CoZn (space group P6/mmm) by DFT-PBE -> lattice constant a 4.883 Å, lattice constant c 4.214 Å, density 7.116 g/cm³, mean distance to the nearest neighbour 2.473 Å, shortest distance between two atoms 2.442 Å